Simulation summary

r2SCAN+SOC predicts that Zn substituting for In (3-fold site) in Ba3In5 in P63/mmc (1 in 20) (remark: doubtful: it includes the strain energy of another functional's geometry) has an energy of substitution of 0.73 eV. PBEsol predicts that Ba at the Cs position (BaCs) in tetragonal CsCaHF2 in #123 (sublattice concentration 1/8) has an energy of substitution of 1.17 eV. PBEsol predicts that Au substituting for Al (site 1 of 2) in Al4Zr2C5 in R-3m (1 in 12) has an energy of substitution of 4.92 eV. LDA predicts that Sb substituting for Te (next to 6 Sn) in Sn4Ge2S3Te3 in Pm (1 in 6) (remark: doubtful: it includes the strain energy of another functional's geometry) has an energy of substitution of 0.50 eV. rVV10 gives Bi at the Se position (BiSe) in orthorhombic WSeTe in #59 (sublattice concentration 1/8) an energy of substitution of 2.11 eV. optB88-vdW predicts that Cd at the Au position (CdAu) in tetra-auricupride (AuCu) (sublattice concentration 1/16) (remark: doubtful: it includes the strain energy of another functional's geometry) has an energy of substitution of 0.12 eV. r2SCAN predicts that S at the N position (SN) in cubic Hf3Zn3N in #227 (sublattice concentration 1/4) has an energy of substitution of 1.58 eV. PBEsol gives Ca at the Sr position (CaSr) in tetragonal SrZn2Al6 in #123 (sublattice concentration 1/4) an energy of substitution of -0.12 eV. PET-MAD-S 1.6 (machine-learned potential) predicts that In substituting for Si in B20 NiSi in P213 (1 in 16) has an energy of substitution of 0.62 eV. PET-OMAD-S (machine-learned potential) predicts that Cu at the Ru position (CuRu) in monoclinic Ru2GaB in #15 (sublattice concentration 1/12) has an energy of substitution of 1.04 eV. PBEsol gives Si at the O position (SiO) in cubic strontium titanate (sublattice concentration 1/24) an energy of substitution of 11.17 eV. PET-OMat-S (machine-learned potential) predicts that Au substituting for W in WAs2 in C2/m (1 in 12) has an energy of substitution of 1.63 eV. PBEsol predicts that Al at the Mg position (AlMg) in tetragonal MgCd2Hg2S5 in #119 (sublattice concentration 1/5) has an energy of substitution of 0.89 eV. PBEsol predicts that Al at the Si position (AlSi) (site 2 of 2) in tetragonal Ti5Si4 in #92 (sublattice concentration 1/16) has an energy of substitution of 1.43 eV. r2SCAN gives Au substituting for Zn (site 5 of 5) in CdZn5Se4Te2 in Cm (1 in 15) an energy of substitution of 2.20 eV. HSE06 predicts that Pt at the Rh position (PtRh) in tetragonal CaRh4P3 in #123 (sublattice concentration 1/16) has an energy of substitution of 0.84 eV.